Simulation summary

According to r2SCAN, an arsenic-on-tellurium substitution (As$_{Te}$) (next to 1 Cd, 3 Pb and 2 Sn) in monoclinic Pb$_2$CdSnTe$_4$ in P2/m, No. 10 (doped with 4.17% arsenic) has an average distance from the dopant site to its 6 nearest neighbors of 2.962 Å.

At the PBEsol level, a slab cut parallel to the (010) plane of Sc$_3$RhGaAl$_2$Sn$_2$ (~12 Å thick ({10-10} of the parent hexagonal lattice), outermost Sc replaced by Hf) shows a density of states N(E) averaged over approximately E$_F$ ± 0.2 eV of 0.327 states/eV per atom.

According to r²SCAN+SOC, rhombohedral Zr$_2$GaN(11-20) in R3m, No. 160 (8.1 Å thick film) has a work function φ of 2.99 eV.

At the LDA level, an arsenic-on-sulfur substitution (As$_{S}$) (next to 4 Cd) in orthorhombic ordered Cd$_{0.5}$Zn$_{0.5}$S in Pmm2, No. 25 (sublattice concentration 1/12) (remark: doubtful) shows a total spin magnetic moment of the cell of 0.151 Bohr magnetons and a maximum local spin moment of 0.026 Bohr magnetons.

According to r2SCAN, a neutral vacancy on the molybdenum sublattice (V$_{Mo}$) in tetragonal NbMoN in P4/nmm, No. 129 (24-atom host supercell, chemical potentials taken from the elemental phases) has an energy of formation of 3.39 eV.

At the HISS level, monoclinic Sc$_4$PtPd$_2$Zn in C2/m, No. 12 shows a density of states N(E) averaged over approximately E$_F$ ± 0.4 eV of 0.461 states/eV per atom.

At the TM level, a neutral vacancy on the selenium sublattice (V$_{Se}$) (site 3 of 3) in a sheet of In$_3$GaSe$_3$S (periodic cell with 32 atoms) (remark: doubtful) shows an E$_{vac}$ − E$_{CBM}$ of 4.30 eV.

At the PBEsol level, a neutral Sc vacancy (site 1 of 5) in Y3Sc5N8 in Cm (32-atom cell) shows a density of states N(E) averaged over approximately E$_F$ ± 0.4 eV of 0.385 states/eV per atom.

At the MACE-MPA-0 (machine-learned potential) level, tetragonal MoPt$_4$ in I4/mmm, No. 139 shows a VRH shear modulus G of 75.54 GPa, a Young's modulus (Voigt–Reuss–Hill average) of 206.1 GPa, a C$_{11}$ of 378.9 GPa, a C$_{12}$ of 176.1 GPa, a C$_{13}$ of 209.1 GPa and a C$_{33}$ of 335.8 GPa.

According to HSE06, monoclinic Li$_{10}$ZnAgCu$_2$ in C2, No. 5 has a density of states N(E) averaged over approximately E$_F$ ± 0.4 eV of 0.317 states/eV per atom and an excess enthalpy over a mechanical mixture of Imm2 Li$_5$AgCu and Imm2 Li$_5$ZnCu of -4.554 meV/atom.

According to PBEsol, a tin-on-bismuth substitution (Sn$_{Bi}$) in tetragonal YAuBi$_2$ in P4/mmm, No. 123 (sublattice concentration 1/16) has a density of states N(E) averaged over approximately E$_F$ ± 0.4 eV of 0.467 states/eV per atom.

According to HSE06, a boron-on-carbon substitution (B$_{C}$) (site 4 of 4) in rhombohedral Hf$_3$Ta$_4$C$_7$ in R-3m, No. 166 (doped with 4.76% boron) has a density of states N(E) averaged over approximately E$_F$ ± 0.4 eV of 0.196 states/eV per atom.

According to r2SCAN, a neutral vacancy on the hafnium sublattice (V$_{Hf}$) in cubic ScHfCo$_4$ in F-43m, No. 216 (24-atom host supercell, chemical potentials taken from the elemental phases) (remark: doubtful: the cells may be in different spin or electronic states, so their differences needn't come from the stated change) has an energy of formation of -0.51 eV.

According to r2SCAN, tetragonal YScTe(100) in P4/nmm, No. 129 (12.6 Å thick film) has a density of states N(E) averaged over approximately E$_F$ ± 0.2 eV of 0.850 states/eV per atom.

According to PBEsol, a neutral scandium antisite on the lanthanum site (Sc$_{La}$) in cubic LaScZn$_4$ in F-43m, No. 216 (24-atom host supercell, chemical potentials taken from the elemental phases) has an energy of formation of -0.05 eV.

Experiment gives undoped AgGaSe2 (chalcopyrite, I-42d) a band gap of 1.85 eV. At the r2SCAN level, a germanium-on-selenium substitution (Ge$_{Se}$) in chalcopyrite silver gallium diselenide in I-42d, No. 122 (doped with 6.25% germanium) shows a computed largest spacing between adjacent energy levels near the Fermi level of 0.524 eV and a computed electronic gap between occupied and empty levels of 0.524 eV.